Calculated properties

formula, system, method, remark, result
amorphous In-Zn oxide (In:Zn = 2:1), "In atom (bonded to 5 O and 1 H; to 6 O without the defect; 1.90 Å from the defect) at an O vacancy with one H 3.8 Å away (charge -1; as H on metal; the missing O was bonded to 3 In and 1 Zn; the metals nearest to the vacant site are Zn at 1.8 Å, In at 1.8 Å, In at 2.2 Å, Zn at 2.9 Å and In at 3.2 Å)", HSE06 on r²SCAN geometries, "such values missed their lab check, which had only other elements; a learned potential made the glass; it may ionize in a larger cell; metals trap two of the electrons, and in HSE06 such forms are almost never as stable as charge +1", quadrupole coupling constant C_Q of ¹¹⁵In 130 MHz
amorphous In-Ga mixed oxide with a molar In-to-Ga ratio of 2:1, "In atom (bonded to 6 O; 3.87 Å from the defect) at an O vacancy (charge +2; the missing O was bonded to 2 In and 1 Ga; nearest metals Ga at 2.0 Å, In at 2.3 Å, In at 2.6 Å, Ga at 2.9 Å and Ga at 3.7 Å)", HSE06 on r²SCAN geometries, "such values missed their lab check, which had only other elements; a learned potential made the glass", quadrupole coupling constant C_Q of ¹¹⁵In -235 MHz
amorphous InGaZnO4 (cooled at 3 K/ps), "In atom (bonded to 5 O; 2.97 Å from the defect) at an O vacancy with one H 3.7 Å away (charge -1; as H on metal; the missing O was bonded to 1 In, 1 Ga and 2 Zn; the metals nearest to the vacant site are Ga at 1.2 Å, Ga at 1.7 Å, Ga at 2.8 Å, Zn at 3.0 Å and In at 3.3 Å)", DFT-r2SCAN, "such values missed their lab check, which had only other elements; a learned potential made the glass; it may ionize in a larger cell; metals trap two of the electrons, and in HSE06 such forms are almost never as stable as charge +1", quadrupole coupling constant C_Q of ¹¹⁵In -132 MHz; EFG asymmetry parameter η 0.28
amorphous In-Zn oxide (In:Zn = 1:1), "In atom (neighbours O at 2.05, 2.11, 2.12, 2.22 and 2.41 Å; nearest metal Zn at 3.01 Å; 2.38 Å from the defect) at interstitial H (charge +1; as a hydroxyl; nearest metals In at 2.4 Å, Zn at 2.4 Å, In at 2.7 Å, Zn at 2.7 Å and In at 2.7 Å)", DFT-r2SCAN, "such values missed their lab check, which had only other elements; a learned potential made the glass", quadrupole coupling constant C_Q of ¹¹⁵In -266 MHz; EFG asymmetry parameter η 0.74
amorphous 4:1:1 indium-gallium-zinc oxide, "In atom (bonded to 6 O at 2.13 to 2.24 Å), defect-free, melt-quenched sample 6", HSE06 on r²SCAN geometries, "such values missed their lab check, which had only other elements; a learned potential made the glass", quadrupole coupling constant C_Q of ¹¹⁵In 178 MHz
amorphous 3:2:1 indium-gallium-zinc oxide, "In atom (bonded to 6 O at 2.06 to 2.29 Å), defect-free, melt-quenched sample 7", DFT-r2SCAN, "such values missed their lab check, which had only other elements; a learned potential made the glass", quadrupole coupling constant C_Q of ¹¹⁵In -173 MHz; EFG asymmetry parameter η 0.08
amorphous In-Zn oxide (In:Zn = 1:3), "In atom (bonded to 5 O; 2.60 Å from the defect) at interstitial H (charge +1; as a hydroxyl; nearest metals Zn at 2.3 Å, Zn at 2.4 Å, In at 2.6 Å, In at 2.8 Å and In at 2.9 Å)", HSE06 on r²SCAN geometries, "such values missed their lab check, which had only other elements; a learned potential made the glass", quadrupole coupling constant C_Q of ¹¹⁵In -223 MHz
amorphous In-Ga oxide (In:Ga = 1:1), "In atom (with a share of the trapped electrons; neighbours O at 2.08, 2.16, 2.18 and 2.40 Å; nearest metal Ga at 2.95 Å; 1.98 Å from the defect) at an O vacancy (charge 0; the missing O was bonded to 2 In and 1 Ga; nearest metals Ga at 1.6 Å, In at 2.0 Å, In at 2.3 Å, In at 3.6 Å and In at 3.7 Å)", HSE06 on r²SCAN geometries, "such values missed their lab check, which had only other elements; a learned potential made the glass", quadrupole coupling constant C_Q of ¹¹⁵In -224 MHz; EFG asymmetry parameter η 0.84
amorphous 3:1:1 indium-gallium-zinc oxide, "In atom (bonded to 6 O; 3.57 Å from the defect) at interstitial H (charge -1; as H on metal; nearest metals Zn at 1.6 Å, Ga at 1.8 Å, In at 3.1 Å, In at 3.3 Å and In at 3.3 Å)", DFT-r2SCAN, "such values missed their lab check, which had only other elements; a learned potential made the glass; usually not the lowest form at this charge", quadrupole coupling constant C_Q of ¹¹⁵In -133 MHz; EFG asymmetry parameter η 0.53
amorphous 10:1:1 indium-gallium-zinc oxide, "In atom (bonded to 6 O; 2.06 Å from the defect) at an O vacancy (charge +2; the missing O was bonded to 4 In; nearest metals In at 2.1 Å, In at 2.2 Å, In at 2.5 Å, In at 2.7 Å and In at 3.0 Å)", HSE06 on r²SCAN geometries, "such values missed their lab check, which had only other elements; a learned potential made the glass; includes a lasting rearrangement of the glass", quadrupole coupling constant C_Q of ¹¹⁵In 130 MHz
In2O3 in the amorphous phase, "In atom (bonded to 6 O; 3.74 Å from the defect) at an O vacancy (charge +2; the missing O was bonded to 3 In; nearest metals In at 2.1 Å, In at 2.2 Å, In at 2.4 Å, In at 2.8 Å and In at 3.3 Å)", LAK on r²SCAN geometries, "such values missed their lab check, which had only other elements; a learned potential made the glass; the sign means little, as η is near 1", quadrupole coupling constant C_Q of ¹¹⁵In 136 MHz
amorphous 2:3:1 indium-gallium-zinc oxide, "In atom (bonded to 5 O; 2.57 Å from the defect) at interstitial H (charge -1; as H on metal; nearest metals In at 1.8 Å, Zn at 1.9 Å, Ga at 2.3 Å, In at 2.6 Å and In at 3.5 Å)", DFT-r2SCAN, "such values missed their lab check, which had only other elements; a learned potential made the glass; usually not the lowest form at this charge; includes a lasting rearrangement of the glass", quadrupole coupling constant C_Q of ¹¹⁵In 170 MHz; EFG asymmetry parameter η 0.48